1. α-cristobalite SiO2(101) with 4.9 single silanols per nm², band of the C-C stretch of CH3 bonded to C (mixed with the skeletal bend at C bonded to three C and Hf; 2 modes per cell) at the reacting site after the step O-H* + Hf(MeCp)2Me(OMe) → O-Hf(MeCp)2Me* + MeOH, 1.6 nm² cell: PBEsol (remark: not checked against measurements; the product may have lower forms) infrared intensity (per cell, field normal to the surface) 0.6 km/mol